unsupported (001) nanosheet comprising 6 cationic layers of m-HfO2 (P21/c), 2×1 cell with bare faces: 1 Zr substituted for Hf, 53 Å² cell, dopants in the central layers | PBEsol on r²SCAN+rVV10 geometries (remark: not checked against measurements) | solution energy (taking up monoclinic ZrO2 and giving off monoclinic HfO2): 0.000 eV per Zr | magnitude of the doping-induced change in the vacuum-level step: 0.01 eV